Simulation summary

compound  symmetry  system  method  result
LaScAl₂O₆  I-42m, tetragonal  -  AM05  calculated Eg (direct) 3.059 eV
InSbSTe₂  -  free-standing 2D crystal, at the lattice parameters of BiSbSTe₂  LAK  calculated Eg 0.87 eV